DFT results

Compound  Functional  Shortest La-C distance, centre to ligand [Å]  Maximum centre–ligand La–C bond distance [Å]  La-H bond length (central atom to ligand) [Å]  q(La) of the central atom, IAO [e]  Bader partial charge on the La centre [e]
gaseous LaCp2H  PBE0-D3(BJ)  2.752  2.805  2.107  1.01  1.82